First-principles data

[DFT-r2SCAN] La7Zn (space group Fm-3m, #225): reflectance (λ = 450 nm) = 77 %, reflectance (λ = 550 nm) = 76 %, reflectance (λ = 633 nm) = 76 %, reflectance (λ = 650 nm) = 76 %
[DFT-r2SCAN] GaNi6Ta (space group P-6m2, #187): reflectance (λ = 450 nm) = 57 %, reflectance (λ = 550 nm) = 58 %, reflectance (λ = 633 nm) = 62 %, reflectance (λ = 650 nm) = 62 %
[DFT-r2SCAN] LuPt2B (space group P6222): reflectance (λ = 450 nm) = 44 %, reflectance (λ = 550 nm) = 49 %, reflectance (λ = 633 nm) = 46 %, reflectance (λ = 650 nm) = 47 %
[DFT-r2SCAN] YRh6Zn5 (space group Immm): reflectance (λ = 450 nm) = 48 %, reflectance (λ = 550 nm) = 51 %, reflectance (λ = 633 nm) = 52 %, reflectance (λ = 650 nm) = 52 %
[DFT-r2SCAN] Mg3Pd2Y2 (space group C2/m, #12): reflectance (λ = 450 nm) = 53 %, reflectance (λ = 550 nm) = 59 %, reflectance (λ = 633 nm) = 67 %, reflectance (λ = 650 nm) = 68 %
[DFT-r2SCAN] CuIn3Sc5 (space group P6_3/mcm, #193): reflectance (λ = 450 nm) = 35 %, reflectance (λ = 550 nm) = 44 %, reflectance (λ = 633 nm) = 55 %, reflectance (λ = 650 nm) = 57 %
[DFT-r2SCAN] ordered Hf0.75Zr0.25Rh (space group R-3m, #166): reflectance (λ = 450 nm) = 33 %, reflectance (λ = 550 nm) = 51 %, reflectance (λ = 633 nm) = 60 %, reflectance (λ = 650 nm) = 60 %
[DFT-r2SCAN] Zr2Au2Ga3 (space group Cmcm): reflectance (λ = 450 nm) = 57 %, reflectance (λ = 550 nm) = 58 %, reflectance (λ = 633 nm) = 58 %, reflectance (λ = 650 nm) = 57 %